Calculated properties

At the PET-OMat-S (machine-learned potential) level, DyCeFe<sub>2</sub>Si<sub>2</sub> (P4mm) (+0.5% (001) biaxial strain) shows a V/N of 17.9 Å³/atom.
According to r2SCAN0+D4, HgZnSeTe (R3m) has a calculated electronic band gap of 1.31 eV.
According to PBE, ordered Ga<sub>0.75</sub>Al<sub>0.25</sub>P (Pmm2) (-1% [001] uniaxial strain) has a longest Al bond length in the first coordination shell of 2.377 Å and an average transverse strain of 0.304 %.
At the r2SCAN level, ordered NiGe<sub>0.25</sub>Si<sub>0.75</sub> (P2<sub>1</sub>) (pressurized to 10 GPa) shows a V/N of 11.0 Å³/atom.
According to CHGNet 0.3.0 (machine-learned potential), MnFe<sub>4</sub> (I4/mmm) ((001) plane strained biaxially by +2%, remaining dimensions unchanged) has an E<sub>strained</sub> − E<sub>unstrained</sub> of 4.913 meV per atom and a mean in-plane stress (negative in compression) of 3.508 GPa.
According to HSE06@PBE, Pb<sub>2</sub>AsTaO<sub>6</sub> (Amm2) (-2% [001] uniaxial strain) has a calculated minimum vertical band gap of 2.147 eV.
At the SevenNet-l3i5 (machine-learned potential) level, SrBi<sub>2</sub>TiO<sub>6</sub> (R32) shows a V/N of 16.5 Å³/atom.
According to PET-MAD-S 1.6 (machine-learned potential), La<sub>3</sub>HgN (Pm-3m) (pressurized to 1 GPa) has a frequency of the lowest Γ-point optical mode (negative values denote imaginary frequencies) of 31.24 cm-1.
According to PBE+U, Sr2LuCr3O8 (P4/mmm) has a V/N of 12.6 Å³/atom.
According to PBE, ordered PtGe<sub>0.5</sub>Si<sub>0.5</sub> (Pmm2) has an E<sub>form</sub> of -0.37 eV atom⁻¹.
At the PBEsol+D3(BJ) level, Cd<sub>2</sub>OTe (P3m1) (pressurized to 4 GPa) shows an average DOS within approximately ±0.2 eV of the Fermi level of 0.252 states/eV per atom.
At the GW (G0W0@PBE) level, CuPt-ordered InGaP2 (R3m) shows a calculated electronic band gap of 1.21 eV. Measurements on it find a band gap of 1.85 eV (CuPt-ordered, 298 K, ordered alloy, smallest gap observed).
According to PBE, tetragonal PbTiO<sub>3</sub> (P4mm) has a static k value of 32.9. Measurements on it find a static permittivity of 200 (perovskite, approximate value).
According to MACE-MPA-0 (machine-learned potential), Sr<sub>2</sub>ScTaO<sub>6</sub> (C2/c) (+0.5% (001) biaxial strain) has a frequency of the lowest Γ-point optical mode (negative values denote imaginary frequencies) of -65.58 cm-1.
At the LDA level, PbZrO<sub>3</sub> (Amm2) ((010) plane strained biaxially by +1.6%, remaining dimensions unchanged) shows a directional harmonic mean hole mass ⟨1/m<sub>h</sub>*⟩⁻¹ of 0.588 m_e, an E<sub>strained</sub> − E<sub>unstrained</sub> of 6.846 meV per atom and a mean in-plane stress (negative in compression) of 4.688 GPa.
At the HSE06 level, half-Heusler HfCoBi (F-43m) shows a calculated minimum vertical band gap of 1.980 eV.
According to PET-MAD-S 1.6+D3(BJ) (machine-learned potential), TiSiC2 (P63mc) (-0.8% biaxial strain in the (11-20) plane) has an E<sub>strained</sub> − E<sub>unstrained</sub> of 1.903 meV per atom and a mean in-plane stress (negative in compression) of -3.285 GPa.
According to PBEsol, CsKH<sub>6</sub>GeO<sub>6</sub> (R3) has a calculated minimum vertical band gap of 3.892 eV.
At the PET-OMat-S (machine-learned potential) level, TaW<sub>3</sub> (Ama2) (remark: without LO-TO splitting) shows a highest-frequency Γ mode without LO–TO splitting of 246 cm-1.
At the r2SCAN level, a sheet of InSe shows an electron affinity (EA) of 4.44 eV.
At the PBE0@PBE level, Sn<sub>3</sub>GeSi<sub>2</sub>N<sub>8</sub> (Pm) (+1.5% (100) biaxial strain) shows a calculated electronic band gap of 3.16 eV.
At the WC level, Ge<sub>2</sub>SbGaTe<sub>5</sub> (P3m1) shows an average DOS within approximately ±0.2 eV of the Fermi level of 0.283 states/eV per atom.
According to PW91, CaF<sub>2</sub> (P4<sub>2</sub>/mnm) has an E<sub>form</sub> of -3.92 eV atom⁻¹. In experiments on CaF2 (fluorite, Fm-3m), the formation enthalpy is -1215 kJ/mol (298 K).
At the rev-vdW-DF2 level, Hf<sub>2</sub>AlC MAX phase shows an E<sub>form</sub> of -0.83 eV atom⁻¹.
At the LDA level, Hf<sub>2</sub>ZrTiO<sub>8</sub> (P-42m) (+0.75% [100] uniaxial strain) (remark: doubtful) shows a directional harmonic mean hole mass ⟨1/m<sub>h</sub>*⟩⁻¹ of 2.241 m_e.
According to rev-vdW-DF2, Sn<sub>2</sub>Si<sub>4</sub>C<sub>5</sub>Ge (P3m1) (-1% (0001) biaxial strain) has a unit-cell edge length a of 3.141 Å, a unit-cell edge length c of 19.23 Å, a theoretical density of 4.876 g/cm3, an average nearest-neighbor distance ⟨d<sub>NN</sub>⟩ of 1.989 Å, a smallest first-neighbour distance of tin of 2.062 Å and a longest Sn bond length in the first coordination shell of 2.283 Å.
According to PET-OMAD-S (machine-learned potential), Ag<sub>2</sub>Au<sub>2</sub>TeSe (Amm2) (remark: doubtful: it relaxed to a cell whose proportions differ from the given one's by over 8%) has an E<sub>form</sub> of 0.11 eV atom⁻¹.
According to PBEsol, Ba<sub>2</sub>TiSnO<sub>6</sub> (Fm-3m) (remark: without LO-TO splitting) has a highest-frequency Γ mode without LO–TO splitting of 750 cm-1.
At the PET-MAD-S 1.6 (machine-learned potential) level, ordered Cs<sub>0.5</sub>Rb<sub>0.5</sub>Cl (R-3m) shows a bulk modulus B<sub>0</sub> of 15 GPa.
According to PBE, rutile HfO2 (P42/mnm) (remark: doubtful: it includes the strain energy of another functional's geometry) has an E<sub>form</sub> of -3.60 eV atom⁻¹. Experimentally, HfO2 (phase not stated) has a formation enthalpy of -271.1 kcal/mol (298 K).
At the PET-MAD-S 1.6 (machine-learned potential) level, MgBeSe<sub>2</sub> (P6<sub>3</sub>mc) (remark: without LO-TO splitting) shows a highest-frequency Γ mode without LO–TO splitting of 566 cm-1.
At the PBEsol level, Au<sub>4</sub>Ag<sub>5</sub>Sn<sub>3</sub> (P3m1) (+1.2% (0001) biaxial strain) shows an out-of-plane strain normal to (0001) of -1.023 %.